Hf3IrAu2Al3 in P31m; HSE06; density of states N(E) averaged over approximately EF ± 0.4 eV 0.390 states/eV per atom
HfSiO4 in I41/amd, neutral Hf vacancy, 36-atom cell; r2SCAN; total magnetization of the cell 4.001 Bohr magnetons; max. atomic spin moment ms 0.452 Bohr magnetons
KAgRuF6 in P312, neutral H interstitial, 27-atom cell, from the pure elements; r2SCAN+D3(BJ) (remark: doubtful: it includes the strain energy of another functional's geometry); ΔEf -0.14 eV
lanthanum iridium copper silicide (La2Ir4CuSi3) in P-4m2, No. 115, neutral point defect v_Si (5-fold site), 30-atom cell, from the pure elements; r2SCAN; ΔEf 3.73 eV